DFT results

r2SCAN run on intermetallic La₃Ni₆Zn₅ (No. 71) finished: net magnetic moment μ = 0.00 μB/atom
r²SCAN+rVV10 run on P63mc PbI2(0001) [4H polytype] on R-3m RbLaSe2(0001) finished: work of separation = 0.173 J m-2, shortest distance across the interface = 3.81 angstrom, interfacial dipole = 1.13 eV